| formula | space group | system | theory | remark | wavenumber of the lowest-lying optical phonon at the Brillouin zone centre (negative if imaginary) [cm-1] |
|---|---|---|---|---|---|
| Mn3CoNi12 | P4/mmm, tetragonal | - | MEAM (force field) | - | 76.87 |
| TaNbMo14 | Cmmm, orthorhombic | - | MACE-MPA-0 (machine-learned potential) | - | 104.2 |
| Fe6Co2Pt3Ni | Amm2 | - | EAM (force field) | - | 43.51 |
| Ru2NiAl | Fm-3m, cubic | - | optPBE-vdW | - | 138.5 |
| Ga2Se2S | R3m, rhombohedral | - | r2SCAN+rVV10 | - | 39.97 |
| PtCoAl | P63/mmc, hexagonal | - | MACE-MPA-0 (machine-learned potential) | - | -38.89 |
| C18H10S4 | P-1 | - | rVV10 | doubtful: the cell isn't fully relaxed | 39.87 |
| NaCaTlSn | F-43m, cubic | - | PET-OMat-S (machine-learned potential) | - | 41.34 |
| Ga4AlP3As2 | Imm2, orthorhombic | - | PET-OMAD-S (machine-learned potential) | - | 64.29 |
| Pb2I3Br | P-3m1 | - | GGA-PBEsol | - | -39.13 |
| Ca5Ga2As4 | Cmce, orthorhombic | - | PET-OMat-S (machine-learned potential) | - | -35.73 |
| TaHg3 | P-6m2 | - | HSE06 hybrid DFT | - | 22.30 |
| CdAsP | R3m, rhombohedral | - | GGA-PBEsol | - | 61.64 |
| rock-salt InN | Fm-3m | -2.4% biaxial strain in the (001) plane, other dimensions held | GFN1-xTB (tight binding) | - | 235.4 |
| TiWPt2Al4 | Pmm2, orthorhombic | - | PET-MAD-S 1.6 (machine-learned potential) | - | 47.73 |
| SrV2O4 | Cmcm, orthorhombic | - | GGA-PBEsol | - | 116.9 |